Computed values

[r²SCAN+rVV10] Na4Mo3As3H in P63/m, #176: net spin moment = 0.00 Bohr magnetons per atom
[r2SCAN] MgPd2Sn in I4/mmm, #139: net spin moment = 0.00 Bohr magnetons per atom
[r2SCAN] Zn2VReO8 in C2, #5: net spin moment = 0.00 Bohr magnetons per atom
[r2SCAN] MgNb3C3 in I4132, #214: net spin moment = 0.00 Bohr magnetons per atom
[optB88-vdW] Ba2PdGeSi2 in Pmm2, #25: net spin moment = 0.00 Bohr magnetons per atom
[HSE06] BiMg2FeO6 in R3, #146: net spin moment = 0.00 Bohr magnetons per atom
[r2SCAN] RbNa3Lu4Hf2O12 in C2/m: net spin moment = 0.00 Bohr magnetons per atom
[r2SCAN] half-Heusler MgPtSb: net spin moment = 0.00 Bohr magnetons per atom
[r2SCAN] Sc4Hf8Ta4C15 in P2/c, #13 (remark: the magnetic order is undecided): net spin moment = 0.02 Bohr magnetons per atom
[r²SCAN+rVV10] In2AsTe in P-3m1, #164: net spin moment = 0.00 Bohr magnetons per atom
[r²SCAN+rVV10] ordered Ba0.5Sr0.5SiN2 in Cmc21, #36: net spin moment = 0.00 Bohr magnetons per atom
[r2SCAN] Pb2SbF7 in Cmc21: net spin moment = 0.00 Bohr magnetons per atom
[r2SCAN] Sc2Sn2Ta2N3 in P-3m1, #164: net spin moment = 0.00 Bohr magnetons per atom
[r2SCAN] BaTiGe3O9 in P-6c2: net spin moment = 0.00 Bohr magnetons per atom
[r2SCAN] CaTi2Nb4N10 in Cm, #8: net spin moment = 0.00 Bohr magnetons per atom
[r2SCAN] Cu2SiTe2Se in Cmc21, #36: net spin moment = 0.00 Bohr magnetons per atom
[r2SCAN] CuIr7O17 in P-1, #2: net spin moment = 0.00 Bohr magnetons per atom
[r2SCAN] KSr2CuO3 in Pmma, #51: net spin moment = 0.00 Bohr magnetons per atom
[HSE06] rock-salt CaPo: net spin moment = 0.00 Bohr magnetons per atom
[r2SCAN] (H3O)Ti2O3(HF)F3·2H2O in P-1, #2: net spin moment = 0.00 Bohr magnetons per atom
[PBEsol] Pr4N2F in R-3m, #166 (remark: 4f moments left out; the magnetic order is undecided): net spin moment = 0.08 Bohr magnetons per atom
[r²SCAN+U+rVV10] Ni(HNO3)(NO3)2 in P1, #1 (remark: the magnetic order is undecided): net spin moment = 0.14 Bohr magnetons per atom
[r2SCAN] Cs2Cd2O3 in P21/c: net spin moment = 0.00 Bohr magnetons per atom
[r2SCAN] NaBa2IrO6 in Fm-3m, #225: net spin moment = 0.00 Bohr magnetons per atom